Calculated properties

the gas-phase dissociative ionization e⁻ + SiH2ClBr → SiH2Cl⁺ + Br + 2 e⁻ by B2GP-PLYP-D3(BJ)//ωB97X-D3(BJ) (remark: not checked against measurements) → thermochemical threshold energy at 0 K 11.75 eV
gas-phase dissociative attachment (e + GeCl3(OH) → OH + GeCl3⁻) by CCSD(T)//ωB97X-D3(BJ) (remark: not checked against measurements) → thermochemical threshold energy at 0 K 0.43 eV
gas-phase dissociative attachment (e + MnCl(CO) → CO + MnCl⁻) by ωB97M-V//ωB97X-D3(BJ) (remark: not checked against measurements) → thermochemical threshold energy at 0 K -0.95 eV
the gas-phase dissociative electron attachment e⁻ + SnCl(OH) → Sn(OH) + Cl⁻ by CCSD(T)//ωB97X-D3(BJ) (remark: not checked against measurements) → thermochemical threshold energy at 0 K 0.60 eV
process CFBrI2(g) + e⁻ → CFI2(g) + Br⁺(g) + 2e⁻ by r²SCAN-D4//ωB97X-D3(BJ) → thermochemical threshold energy at 0 K 14.12 eV
gas-phase ion-pair formation e⁻ + SnCl3(OSiMe3) → SnCl3⁻ + OSiMe3⁺ (rearranged) + e⁻ by ωB97M-V//ωB97X-D3(BJ) (remark: not checked against measurements) → thermochemical threshold energy at 0 K 5.74 eV
gas-phase dissociative electron attachment e⁻ + MgCp(SMe) → MgCp⁻ + SMe by ωB97M-V//ωB97X-D3(BJ) (remark: not checked against measurements) → thermochemical threshold energy at 0 K 2.29 eV
the gas-phase dissociative ionization e⁻ + Mo(NMe2)3 → Mo(NMe2)2 + NMe2⁺ + 2 e⁻ by r²SCAN-D4//ωB97X-D3(BJ) (remark: not checked against measurements; a ground state's spin is unsure; the ion is taken intact, though it has a lower isomer) → thermochemical threshold energy at 0 K 11.57 eV
F-loss channel forming SeO⁻ in DEA to gaseous SeOF by r²SCAN-D4//ωB97X-D3(BJ) (remark: not checked against measurements) → thermochemical threshold energy at 0 K 2.11 eV
the gas-phase ion-pair formation e⁻ + Ta(NtBu)(OH)2 → Ta(OH)2⁻ + NtBu⁺ (rearranged) + e⁻ by PBE0-D3(BJ)//ωB97X-D3(BJ) (remark: not checked against measurements) → thermochemical threshold energy at 0 K 11.22 eV
gas-phase dissociative ionization e⁻ + HNEtMe → CH3NHCHCH3 + H⁺ + 2 e⁻, parent molecule: ethylmethylamine by B2GP-PLYP-D3(BJ)//ωB97X-D3(BJ) (remark: this method's mean absolute error is over its lab check's limit) → thermochemical threshold energy at 0 K 17.32 eV
gas-phase dissociative ionization e⁻ + Nb(NtBu)H3 → NbH3 + NtBu⁺ (rearranged) + 2 e⁻ by CCSD(T)//ωB97X-D3(BJ) (remark: not checked against measurements; some of this molecule's thresholds have a large triples correction; a structure keeps a stray imaginary mode) → thermochemical threshold energy at 0 K 12.48 eV
the gas-phase dissociative electron attachment e⁻ + SiFClI2 → SiFClI⁻ + I by PBE0-D3(BJ)//ωB97X-D3(BJ) (remark: not checked against measurements) → thermochemical threshold energy at 0 K 0.19 eV
the gas-phase dissociative electron attachment e⁻ + BCl(OiPr) → BCl + OiPr⁻ by ωB97M-V//ωB97X-D3(BJ) (remark: not checked against measurements) → thermochemical threshold energy at 0 K 2.38 eV
the gas-phase dissociative electron attachment e⁻ + TeH(OSiMe3) → Te(OSiMe3)⁻ + H by PBE0-D3(BJ)//ωB97X-D3(BJ) (remark: not checked against measurements) → thermochemical threshold energy at 0 K 0.58 eV
gas-phase ion-pair dissociation e⁻ + AlF(OH) → Al(OH)⁺ + F⁻ + e⁻ by B2GP-PLYP-D3(BJ)//ωB97X-D3(BJ) (remark: not checked against measurements) → thermochemical threshold energy at 0 K 10.15 eV
the gas-phase ion-pair formation e⁻ + In(allyl)3 → In(allyl)2⁺ + allyl⁻ + e⁻ by r²SCAN-D4//ωB97X-D3(BJ) (remark: not checked against measurements) → thermochemical threshold energy at 0 K 7.33 eV
gas-phase negative-ion formation process IrI + e⁻ → I + Ir⁻ by ωB97M-V//ωB97X-D3(BJ) (remark: not checked against measurements) → thermochemical threshold energy at 0 K 1.18 eV
process NiCl(NH2)(g) + e⁻ → Ni(NH2)(g) + Cl⁺(g) + 2e⁻ by B2GP-PLYP-D3(BJ)//ωB97X-D3(BJ) (remark: not checked against measurements; spin-contaminated; an electronic state is unsure) → thermochemical threshold energy at 0 K 17.54 eV
the gas-phase dissociative ionization e⁻ + ZnH(hmds) → ZnH + hmds⁺ (rearranged) + 2 e⁻, hmds: bis(trimethylsilyl)amido by PBE0-D3(BJ)//ωB97X-D3(BJ) (remark: not checked against measurements) → thermochemical threshold energy at 0 K 9.49 eV
H-loss channel forming GeH2(SH)⁻ in DEA to gaseous GeH3(SH) by CCSD(T)//ωB97X-D3(BJ) (remark: not checked against measurements) → thermochemical threshold energy at 0 K 1.41 eV
the gas-phase dissociative electron attachment e⁻ + TeOCl → TeCl + O⁻ by CCSD(T)//ωB97X-D3(BJ) (remark: not checked against measurements) → thermochemical threshold energy at 0 K 2.24 eV
the gas-phase dissociative electron attachment e⁻ + C2HF5 → CHF2CF2 + F⁻, parent molecule: pentafluoroethane by ωB97M-V//ωB97X-D3(BJ) (remark: not checked against measurements) → thermochemical threshold energy at 0 K 2.07 eV
dissociative ionization of gaseous Ir(SiH3)(CO)3 to Ir(SiH3)(CO)2⁺ + CO + 2e⁻ by electron impact by PBE0-D3(BJ)//ωB97X-D3(BJ) (remark: not checked against measurements) → thermochemical threshold energy at 0 K 9.93 eV